Within r²SCAN, an O atom (bonded to 2 In and 2 Ga at 1.84 to 2.53 Å) in non-crystalline In–Ga–Zn oxide with [In]:[Ga]:[Zn] = 2:3:1 (melt-quench model no. 1, without defects) (remark: such values missed their lab check; a learned potential made the glass) is found to have an oxygen-17 quadrupolar coupling C_Q of 3.89 MHz and a quadrupolar asymmetry parameter ηQ of 0.68.